Bi3SbSeTe5 (Cm, monoclinic); PBEsol; lattice constant a 20.19 Å; lattice constant b 4.306 Å; lattice constant c 7.470 Å; density 7.548 g/cm³; mean distance to the nearest neighbour 3.008 Å; β of the conventional cell 96.80 °
SnGeSi2O8 (Imm2), +2% biaxial strain in the (001) plane; rigid-ion Morse (force field); volume 9.8 Å³/atom
GaAlAsSb (R3m, rhombohedral); GW (G₀W₀@PBE); computed smallest direct gap 1.176 eV
2H-CuGaO2 (P63/mmc), +3% biaxial strain in the (0001) plane, other dimensions held; PBEsol (remark: doubtful); hole mass (harmonic mean over directions) 3.274 m_e
L10 NiMn; PBE; density of states within about 0.2 eV of the Fermi level 0.692 states/eV per atom; mean Fermi velocity 3.624 10⁵ m/s; spin polarisation near the Fermi level -58.63 %; largest spin moment on one atom 3.534 μB
TmCo9Sn4 (I4/mcm, tetragonal); PBE; volume 15.1 Å³/atom
Ge15Si (Pm, monoclinic), under an applied pressure of 3 GPa; PET-MAD-S 1.6 (machine-learned potential); volume 21.8 Å³/atom
TaNbC (P2/m, monoclinic); PBEsol (remark: doubtful: it includes the strain energy of another functional's geometry); energy of formation -0.60 eV/atom
InGa2AlO6 (R3), +0.75% biaxial strain in the (0001) plane; PBE; lattice constant a 5.162 Å; lattice constant c 13.70 Å; density 5.945 g/cm³; mean distance to the nearest neighbour 1.958 Å; shortest distance from Al to its first shell of neighbours 1.897 Å; longest distance from Al to its first shell of neighbours 2.021 Å
zinc phosphide (Ia-3, cubic); PBE; lattice constant a 11.46 Å; density 4.554 g/cm³; mean distance to the nearest neighbour 2.380 Å; shortest distance from Zn to its first shell of neighbours 2.369 Å; longest distance from Zn to its first shell of neighbours 2.707 Å; vs measured: Zn3P2 (tetragonal D5_9 type, P42/nmc): density 4.55 g/cm³
ZrPtSe2Te2, free-standing 2D crystal, +1.5% in-plane biaxial strain; WC (remark: doubtful); electron affinity 4.58 eV
Zn2SeTe (P3m1, trigonal); Stillinger-Weber (force field); bulk modulus 78 GPa
tin disulfide, free-standing 2D crystal; HSE06; ionization energy 7.34 eV
Sn5SiGe6 (P31m, trigonal); r2SCAN; volume 27.3 Å³/atom
Li4NiTeO6 (C2, monoclinic); PBE+U; volume 9.4 Å³/atom
lithium niobate (P21/c, monoclinic), uniaxial ε_[010] = +3%, ε_⊥ = 0; PBEsol; energy relative to the unstrained cell 4.738 meV/atom; uniaxial stress, positive in tension 4.713 GPa
TaGeC2 (P63mc, hexagonal); LDA; volume 12.8 Å³/atom
BaSrZr2O6 (Amm2, orthorhombic), -1.5% strain applied along the [010] axis; PBE0@PBE; computed smallest direct gap 6.040 eV
HfZrTiN3 (Imm2, orthorhombic), +1.5% strain applied along the [100] axis; SevenNet-l3i5 (machine-learned potential); energy relative to the unstrained cell 2.315 meV/atom; uniaxial stress, positive in tension 4.391 GPa
lithium manganese arsenate (I-4, tetragonal); PBE; lattice constant a 4.979 Å; lattice constant c 7.952 Å; density 3.383 g/cm³; mean distance to the nearest neighbour 1.819 Å; shortest distance from O to its first shell of neighbours 1.727 Å; longest distance from O to its first shell of neighbours 1.727 Å
MgHf2O5 (Cmcm, orthorhombic); PBEsol; density 7.329 g/cm³; mean distance to the nearest neighbour 2.008 Å; lattice constant a 3.935 Å; lattice constant b 10.26 Å; lattice constant c 10.36 Å; mean distance from the Hf site to its 6 nearest neighbours 2.080 Å
GeSi3O8 (C2, monoclinic), -1.5% strain applied along the [010] axis; PBEsol; hole mass (harmonic mean over directions) 2.362 m_e; energy relative to the unstrained cell 0.726 meV/atom; uniaxial stress, positive in tension -0.666 GPa
Ba2BiTaS6 (Fm-3m, cubic); PBE; computed band gap 1.03 eV
InCuO (C2/c, monoclinic); r2SCAN; volume 18.1 Å³/atom
AlBN2 (R3m, rhombohedral), +1% biaxial strain parallel to (0001); PBE; volume 8.5 Å³/atom
SnSrFeBiO6 (F-43m); CHGNet 0.3.0 (machine-learned potential) (remark: not the ground state); lowest optical phonon at the zone centre (negative if imaginary) -220.0 cm⁻¹
PZT 50/50 (P4mm, tetragonal); AM05 (remark: doubtful: it includes the strain energy of another functional's geometry); energy relative to the P4/mmm structure -30.11 meV/atom
VMoN2 (P63/mmc, hexagonal), -1.6% biaxial strain parallel to (0001); PBE; volume 9.1 Å³/atom
Ge3Si3N8 (P-6); LAK; computed smallest direct gap 3.795 eV
yttrium nitride (P-6m2, hexagonal); PBE; energy of formation -1.26 eV/atom; vs measured: YN (fcc, Fm-3m): formation enthalpy -71.5 kcal/mol (298 K)
bismuth phosphide, free-standing 2D crystal; PBEsol; mean distance to the nearest neighbour 2.462 Å; height between the outermost atoms 2.915 Å; lattice constant a 4.406 Å; lattice constant b 12.22 Å; mean distance from the Bi site to its 3 nearest neighbours 2.869 Å
Mg3In2O5F2 (I4/mmm); LDA+U (remark: doubtful: the gap is so narrow that the bands may be crossed or inverted); computed smallest direct gap 1.234 eV